Simulation summary

V2Te3 (space group C2/m); r2SCAN+rVV10; bulk modulus divided by modulus of rigidity: 1.60; longitudinal sound velocity: 3.90 km/s; transverse speed of sound: 2.28 km/s; average acoustic velocity: 2.52 km/s; ΘD: 259 K; minimal lattice thermal conductivity (k_min): 0.56 W/(m K)